Task: estimate the r2SCAN meta-GGA result for the Fe solute–vacancy exchange jump into a neighboring Al site of Al (space group Fm-3m, No. 225) (2.83 Å jump with fractional vector 0, 0.5, 0.5) (remark: not checked against measurements).
Answer: energy barrier E_b 1.15 eV

Q: What does DFT (PBEsol) give for the jump of one host Ru atom into a neighboring Ru vacancy in Ru (space group P63/mmc) (2.7 Å jump with fractional vector 1, 1, 0) (remark: not checked against measurements)?
A: The energy barrier E_b is 2.44 eV.